Simulation summary

compound & symmetry & theory & result \\
\hline
Rb₃Sc₂HfTe₆ & C2/m, monoclinic & r2SCAN+rVV10 & nearest-neighbour Hf–Te distance 2.92 angstrom; nearest-neighbour Sc–Te distance 2.96 angstrom; nearest-neighbour Rb–Te distance 3.56 angstrom \\
BaCa₂Ga & Cmcm, orthorhombic & DFT (r2SCAN) & nearest-neighbour Ca–Ga distance 3.08 angstrom; nearest-neighbour Ba–Ga distance 3.45 angstrom \\
YCd₂NpO₆ & R3, rhombohedral & r2SCAN+U & nearest-neighbour Np–O distance 2.16 angstrom; nearest-neighbour Cd–O distance 2.22 angstrom; nearest-neighbour Y–O distance 2.23 angstrom \\
CsCl-type PdZn & - & DFT (r2SCAN) & nearest-neighbour Pd–Zn distance 2.62 angstrom \\
NaCuMgSe₂ & P2/c, monoclinic & DFT (r2SCAN) & nearest-neighbour Cu–Se distance 2.24 angstrom; nearest-neighbour Mg–Se distance 2.63 angstrom; nearest-neighbour Na–Se distance 2.96 angstrom \\
Pd₇GaAs₂Te₂ & I4/mmm, tetragonal & DFT (r2SCAN) & nearest-neighbour Pd–As distance 2.44 angstrom; nearest-neighbour Pd–Te distance 2.70 angstrom; nearest-neighbour Pd–Ga distance 2.77 angstrom; shortest Pd–Pd bond length 2.77 angstrom \\
SrTe & P6₃/mmc, hexagonal & r2SCAN+rVV10 & nearest-neighbour Sr–Te distance 3.35 angstrom \\
NaCe₄N₅ & C2/m, monoclinic & DFT (r2SCAN) & nearest-neighbour Ce–N distance 2.36 angstrom; nearest-neighbour Na–N distance 2.59 angstrom \\
ordered Cs₀.₇₅Rb₀.₂₅H & I4/mmm, tetragonal & r2SCAN+rVV10 & nearest-neighbour Rb–H distance 2.97 angstrom; nearest-neighbour Cs–H distance 3.11 angstrom \\
NaAuCl₆ & C2/m, monoclinic & r2SCAN+rVV10 & shortest Cl–Cl bond length 2.00 angstrom; nearest-neighbour Au–Cl distance 2.30 angstrom; nearest-neighbour Na–Cl distance 2.69 angstrom \\
FeIr₂Al₈ & Immm, orthorhombic & DFT (r2SCAN) & nearest-neighbour Fe–Al distance 2.49 angstrom; nearest-neighbour Ir–Al distance 2.56 angstrom \\
Cu₈Ge & I4/mmm, tetragonal & DFT (r2SCAN) & shortest Cu–Cu bond length 2.51 angstrom; nearest-neighbour Cu–Ge distance 2.55 angstrom \\
Tl3DyTm2Se6 & C2/m & r2SCAN+rVV10 & nearest-neighbour Tm–Se distance 2.82 angstrom; nearest-neighbour Dy–Se distance 2.85 angstrom; nearest-neighbour Tl–Se distance 3.27 angstrom \\
CaSn₂F₆ & C2/c, monoclinic & DFT (r2SCAN) & nearest-neighbour Sn–F distance 2.07 angstrom; nearest-neighbour Ca–F distance 2.31 angstrom \\
RbFe2Cl6 & C2 & r2SCAN+U+rVV10 & nearest-neighbour Fe–Cl distance 2.17 angstrom; nearest-neighbour Rb–Cl distance 3.21 angstrom \\
Y₆Zn₂Ga & Immm, orthorhombic & DFT (r2SCAN) & shortest Zn–Zn bond length 2.48 angstrom; nearest-neighbour Y–Zn distance 2.86 angstrom; nearest-neighbour Y–Ga distance 3.08 angstrom \\
KCuPO₄ & Cmce, orthorhombic & r2SCAN+U & nearest-neighbour P–O distance 1.50 angstrom; nearest-neighbour Cu–O distance 1.91 angstrom; nearest-neighbour K–O distance 2.63 angstrom \\
La5Ga2Ge5 & C2/m & DFT (r2SCAN) & nearest-neighbour Ga–Ge distance 2.49 angstrom; shortest Ge–Ge bond length 2.82 angstrom; nearest-neighbour La–Ge distance 3.10 angstrom \\
Zr₁₀AuBi₆ & P3̄1m, trigonal & DFT (r2SCAN) & nearest-neighbour Zr–Au distance 2.79 angstrom; shortest Zr–Zr bond length 2.97 angstrom; nearest-neighbour Zr–Bi distance 2.99 angstrom \\
FeNi₁₄Rh & Amm2, orthorhombic & DFT (r2SCAN) & shortest Ni–Ni bond length 2.45 angstrom; nearest-neighbour Fe–Ni distance 2.48 angstrom; nearest-neighbour Ni–Rh distance 2.49 angstrom \\
Tl3Bi3PaTe8 & R-3m & r2SCAN+rVV10 & nearest-neighbour Pa–Te distance 3.12 angstrom; nearest-neighbour Bi–Te distance 3.14 angstrom; nearest-neighbour Tl–Te distance 3.37 angstrom \\
Cs₂MgPuBr₆ & Fm3̄m, cubic & r2SCAN+rVV10 & nearest-neighbour Mg–Br distance 2.65 angstrom; nearest-neighbour Pu–Br distance 2.94 angstrom; nearest-neighbour Cs–Br distance 3.96 angstrom \\
Ba₂Pd₂Pt & Immm, orthorhombic & DFT (r2SCAN) & nearest-neighbour Pd–Pt distance 2.78 angstrom; nearest-neighbour Ba–Pd distance 3.18 angstrom \\
FeCoNiPt & Pmmm, orthorhombic & DFT (r2SCAN) & nearest-neighbour Fe–Co distance 2.57 angstrom; nearest-neighbour Ni–Pt distance 2.57 angstrom \\
NiMn₃Cr₂(PO₄)₆ & P1, triclinic & r2SCAN+U & nearest-neighbour P–O distance 1.48 angstrom; nearest-neighbour Mn–O distance 1.83 angstrom; nearest-neighbour Ni–O distance 1.97 angstrom; nearest-neighbour Cr–O distance 1.99 angstrom \\
Sr₂ZnRuO₆ & P2₁/c, monoclinic & DFT (r2SCAN) & nearest-neighbour Ru–O distance 1.91 angstrom; nearest-neighbour Zn–O distance 2.06 angstrom; nearest-neighbour Sr–O distance 2.54 angstrom \\
La₂Co₃IrSi₄ & P4̄m2, tetragonal & DFT (r2SCAN) & nearest-neighbour Co–Si distance 2.29 angstrom; nearest-neighbour Ir–Si distance 2.35 angstrom; nearest-neighbour La–Si distance 3.16 angstrom \\
AgAu₄Zn₃ & P4/mmm, tetragonal & DFT (r2SCAN) & nearest-neighbour Au–Zn distance 2.71 angstrom; nearest-neighbour Ag–Au distance 2.84 angstrom \\
Ca₃SnCl₈ & R3̄m, rhombohedral & r2SCAN+rVV10 & nearest-neighbour Ca–Cl distance 2.74 angstrom; nearest-neighbour Sn–Cl distance 2.84 angstrom \\
Ca₂Pd₃AgSn₄ & P4̄m2, tetragonal & DFT (r2SCAN) & nearest-neighbour Pd–Sn distance 2.60 angstrom; nearest-neighbour Ag–Sn distance 2.71 angstrom; nearest-neighbour Ca–Sn distance 3.44 angstrom \\
Tl2WBr4Cl2 & C2/m & r2SCAN+U+rVV10 & nearest-neighbour W–Cl distance 2.37 angstrom; nearest-neighbour W–Br distance 2.53 angstrom; nearest-neighbour Tl–Cl distance 3.33 angstrom \\
SrPt & Pnma, orthorhombic & DFT (r2SCAN) & shortest Pt–Pt bond length 2.75 angstrom; nearest-neighbour Sr–Pt distance 3.17 angstrom \\